one Sn adatom at the A step of Ir(111), the step with a square microfacet by RPBE (remark: the same calculation in r2SCAN+rVV10 missed its lab check on metal adatoms) → atomic adsorption energy at the ascending step edge, relative to the free atom (negative if bound) -5.054 eV
one W adatom at the A step of Rh(111), the step with a square microfacet by RPBE (remark: the same calculation in r2SCAN+rVV10 missed its lab check on metal adatoms; the adatom is metastable, as it's lower once it enters or rearranges the surface) → atomic adsorption energy at the ascending step edge, relative to the free atom (negative if bound) -7.146 eV
a single In adatom at a B step (with a triangular microfacet) of Au(111) by RPBE (remark: the same calculation in r2SCAN+rVV10 missed its lab check on metal adatoms) → atomic adsorption energy at the ascending step edge, relative to the free atom (negative if bound) -2.607 eV
one adsorbed niobium atom at a step with a triangular microfacet (B type) on the (111) surface of platinum by DFT-PBEsol (remark: the same calculation in r2SCAN+rVV10 missed its lab check on metal adatoms; the adatom is metastable, as it's lower once it enters or rearranges the surface) → atomic adsorption energy at the ascending step edge, relative to the free atom (negative if bound) -8.810 eV
a single Al adatom at a B step (with a triangular microfacet), with W in every second site of its edge, of Al(111) by DFT-PBEsol (remark: the same calculation in r2SCAN+rVV10 missed its lab check on metal adatoms; the added element's arrangement is assumed) → atomic adsorption energy at the ascending step edge, relative to the free atom (negative if bound) -4.128 eV
one adsorbed tin atom at a step with a triangular microfacet (B type) on the (0001) surface of hafnium by RPBE (remark: the same calculation in r2SCAN+rVV10 missed its lab check on metal adatoms; the program warned about an electronic state) → atomic adsorption energy at the ascending step edge, relative to the free atom (negative if bound) -4.252 eV
one adsorbed rhodium atom at a step with a triangular microfacet (B type) on the (111) surface of palladium by DFT-PBEsol (remark: the same calculation in r2SCAN+rVV10 missed its lab check on metal adatoms; the adatom is metastable, as it's lower once it enters or rearranges the surface; the program warned about an electronic state) → atomic adsorption energy at the ascending step edge, relative to the free atom (negative if bound) -5.342 eV
one Al adatom at the A step of Ag(111), the step with a square microfacet by r²SCAN+rVV10 (remark: this method missed its lab check on metal adatoms; the adatom is metastable, as it's lower once it enters or rearranges the surface) → atomic adsorption energy at the ascending step edge, relative to the free atom (negative if bound) -3.625 eV
one Pt adatom at the A step of Ti(0001), the step with a square microfacet by DFT-PBEsol (remark: the same calculation in r2SCAN+rVV10 missed its lab check on metal adatoms) → atomic adsorption energy at the ascending step edge, relative to the free atom (negative if bound) -8.363 eV